Calculated properties

1. HfZr3NbN5 [I4mm]: rev-vdW-DF2 electronic density of states near the Fermi level (within about 0.4 eV) 0.356 states/eV per atom
2. Y6ZnSe5 [C2/m], neutral Zn interstitial, 36-atom cell, from the pure elements: DFT (r2SCAN) E_f 3.00 eV